We ran PBEsol on substitutional Rh on the Bi site in bismuth oxytelluride in I4/mmm, #139 (substituted fraction x = 1/10) and found that its substitution energy is 2.52 eV.
When Au substituting for Pd (9-fold site) in CaPd4Ga6 in P-6m2 (1 in 12) is calculated with r2SCAN, the DOS near EF (about ±0.4 eV) is 0.329 states/eV per atom.
We ran PBEsol on a (100)-oriented surface of CaPdAlSi2 in I-4m2, #119 (8.1 Å thick) (remark: doubtful) and found that its DOS near EF (about ±0.2 eV) is 0.353 states/eV per atom.
When a (100)-oriented surface of SrRh2Ga2 in I4/mmm, #139 (8.6 Å thick) is calculated with PBEsol, the calculated band gap is 0.00 eV.
When a (110)-oriented surface of AgIn4 in I4/m, #87 (9.8 Å thick) is calculated with PBEsol, the mean nearest-neighbor separation is 2.904 Å, the film thickness (nucleus to nucleus) is 7.987 Å and the shortest nearest-neighbor distance is 2.839 Å.
When a (001)-oriented surface of MoCoGe in Pnma, #62 (10.4 Å thick) is calculated with PBEsol, the calculated band gap is 0.00 eV.
We ran SevenNet-l3i5+D3(BJ) (machine-learned potential) on AgBi2O3F in P21/m and found that its Hill shear modulus is 22.04 GPa, its VRH Young's modulus is 58.48 GPa, its polycrystalline Poisson's ratio ν (Hill average) is 0.327, its polycrystalline longitudinal sound velocity is 3.157 km/s, its transverse sound velocity vt of the polycrystalline aggregate is 1.601 km/s and its Debye temperature from elastic wave velocities is 210.5 K.
We ran r2SCAN on CuZnGaS3 in Cm and found that its Debye temperature from elastic wave velocities is 366.0 K.
When the (010) surface of Sc6GeS5 in C2/m (16.5 Å film) is calculated with HSE06, the vacuum work function is 2.84 eV.
We ran r2SCAN+SOC on a neutral B interstitial defect in Sc5Ir6Sn in C2/m, #12 (24-atom host supercell) and found that its DOS near EF (about ±0.4 eV) is 0.333 states/eV per atom.
We ran HSE06 on substitutional Zn on the Pt site (site 1 of 3) in La2Pt4CuSi3 in C222, #21 (substituted fraction x = 1/12) and found that its DOS near EF (about ±0.4 eV) is 0.347 states/eV per atom.
We ran r2SCAN on a neutral As vacancy (site 6 of 6) in In2Ga5As6Sb in Imm2 (28-atom cell) and found that its mean radial displacement of the defect's first coordination shell (positive outward) is -0.173 Å and its maximum change in position of a host atom is 0.964 Å.
We ran r2SCAN on a (11-20)-oriented surface of Ti2TaMo3 in P3m1, #156 (4.5 Å thick) and found that its calculated band gap is 0.00 eV.
We ran PET-MAD-S 1.6 (machine-learned potential) on a neutral H interstitial defect in CaAu6Zn6 in P6/mmm, #191 (vs. pure elements, 39 atoms/cell) and found that its formation energy E_f is 0.71 eV.
We ran HSE06 on a (11-20)-oriented surface of HgZn2S2Se in P3m1, #156 (9.9 Å thick) and found that its calculated smallest direct gap is 2.278 eV.
We ran PET-OMAD-S (machine-learned potential) on substitutional S on the Se site (site 5 of 7) in Y4ScSe7 in Cm, #8 (substituted fraction x = 1/21) and found that its substitution energy is -0.38 eV.
When the (010) surface of CsNa2F3 in Immm (9.1 Å film) is calculated with WC, the IP is 6.10 eV.
When a (110)-oriented surface of La2NSeF in C2/m, #12 (3.8 Å thick) is calculated with HISS (remark: doubtful: the cells may differ in a second way, such as a distortion that only some of them made, so their differences needn't come from the stated change), the IP is 4.34 eV.
We ran HSE06 on a (001)-oriented surface of strontium orthosilicate in Fddd, #70 (12.9 Å thick) and found that its calculated band gap is 4.95 eV.
We ran LDA on Ba3Mg6Cu2AgIn3 in Fmm2 (remark: doubtful: it includes the strain energy of another functional's geometry) and found that its energy of mixing ΔE_mix (reference states: BaMg2AgIn and BaMg2CuIn, both in space group I4mm) is -4.257 meV per atom.
When Mo2Ru5Cu in Amm2, #38 is calculated with HSE06, the calculated band gap is 0.00 eV.
When substitutional Si on the As site (site 2 of 2) in In4PAs2Sb in I-4, #82 (substituted fraction x = 1/8) is calculated with HSE06, the calculated largest energy gap near the Fermi level is 0.468 eV and the calculated E_LUMO − E_HOMO is 0.000 eV.
When Ba2SnBiO6 in Fm-3m, #225 is calculated with LDA, the DOS near EF (about ±0.4 eV) is 0.110 states/eV per atom.
When the (100) surface of InAl4Sb5 in I-4 (9.8 Å film) is calculated with PBEsol, the IP is 4.73 eV.
We ran BLYP on substitutional Zr on the Hf site (site 3 of 3) in Hf5Ti2C7 in P-1, #2 (substituted fraction x = 1/10) and found that its DOS near EF (about ±0.4 eV) is 0.154 states/eV per atom.
When Hg substituting for Al (next to 1 Al and 4 Au) in Ba2Au2Al6Si3 in I4mm (1 in 12) is calculated with PBEsol, the substitution energy is 0.73 eV.
When TaNb3Al12 in P2/m, #10 is calculated with r2SCAN+SOC, the DOS near EF (about ±0.4 eV) is 0.157 states/eV per atom.
We ran r2SCAN+D3(BJ) on a neutral native As interstitial in Ga2Al5As7 in Cm, #8 (vs. pure elements, 42 atoms/cell) (remark: doubtful: it includes the strain energy of another functional's geometry) and found that its formation energy E_f is 3.55 eV.
We ran rVV10 on substitutional Cl on the Te site (next to 1 As and 2 Sb) in SbAsTe3 in Pnma, #62 (substituted fraction x = 1/24) and found that its calculated largest energy gap near the Fermi level is 0.202 eV and its calculated E_LUMO − E_HOMO is 0.000 eV.
When neutral Zn on the Sc site in Sr2ScPt4Zn3 in P-4m2, #115 (40-atom host supercell) is calculated with r2SCAN, the mean radial displacement of the defect's first coordination shell (positive outward) is -0.042 Å and the maximum change in position of a host atom is 0.073 Å.
We ran rev-vdW-DF2 on substitutional Pt on the Nb site (11-fold site) in pentaniobium trisilicide in Fmmm, #69 (substituted fraction x = 1/20) (remark: doubtful: it includes the strain energy of another functional's geometry) and found that its substitution energy is 1.04 eV.
We ran PBEsol on a (010)-oriented surface of MgRhSi2 in Cmcm, #63 (13.4 Å thick) and found that its DOS near EF (about ±0.2 eV) is 0.276 states/eV per atom.